Nb5N6 (P63/mcm), Nb 3d photoelectron line, reference: niobium, in space group 229 by r2SCAN -> binding energy from the Fermi level 204.52 eV, binding energy shift 2.22 eV, initial state part of the shift 2.18 eV, screening part of the shift 0.04 eV
Ti4CN3 (Pm-3m), C 1s photoelectron line by HSE06 -> binding energy from the Fermi level 281.85 eV
KHg2-type SrAl2, Al 2p3/2 photoelectron line by HSE06 -> binding energy from the Fermi level 72.68 eV
CsCl-type RuAl, Ru 3d5/2 photoelectron line by HSE06 -> binding energy from the Fermi level 276.87 eV